We ran PBEsol on Co4LaB4(001) (P42/n) (3.8 Å thin film) and found that its N(E) within ~0.2 eV of EF is 0.725 states/eV per atom. When SnPdNi3Ag (R3m) is calculated with PBEsol (remark: doubtful: the cell and its end members may not have kept one structure), the mixing enthalpy with respect to F-43m AgNi4Sn and F-43m AgPd4Sn is -0.428 meV atom⁻¹. We ran r²SCAN on NiTiGeSi (Pmn21) and found that its formation enthalpy is -0.39 eV atom⁻¹. When the neutral H_{i} defect in Zr4Sc (C2/m) (30 atoms per supercell) is calculated with LDA, the N(E) within ~0.4 eV of EF is 1.443 states/eV per atom.